DFT results

DFT-PBEsol predicts that LuVAg [Fmm2, no. 42] (in the LuVCd lattice) has a calculated energy band gap of 0.0 eV.